Q: What does r2SCAN give for KNa4(CN2)2(N3) [C2/m]?
A: The high-frequency dielectric constant ε∞ is 2.70, the minimum optical vibrational frequency is 96 cm⁻¹, the highest Γ-point phonon frequency including LO–TO splitting is 2202 cm⁻¹ and the Pekar factor 1/ε∞ − 1/ε_0 is 0.213.

Task: estimate the r²SCAN+U result for Ti3O5 [C2/m].
Answer: formation energy from the elements -3.19 eV atom⁻¹
Experimentally, it has a formation enthalpy of -2450 kJ/mol (298 K).